Task: estimate the r²SCAN ΔSCF on r²SCAN+rVV10 geometries result for a Cl atom (in AlCl2; bonded to Al) of reacted AlCl3 (split into AlCl2 (on Hf and O) and Cl (on Hf)) on monoclinic HfO2(001) hydroxylated to 7.6 bridged OH groups/nm² (coverage 0.95 per nm²) (remark: not checked against measurements; other products may be lower).
Answer: core-level Cl 2p3/2 binding-energy shift (relative to Cl bonded to Al in gaseous AlCl3) -2.93 eV, initial-state part of the Cl 2p3/2 shift (relative to Cl bonded to Al in gaseous AlCl3) -1.82 eV and final-state (screening) part of the Cl 2p3/2 shift (relative to Cl bonded to Al in gaseous AlCl3) -1.11 eV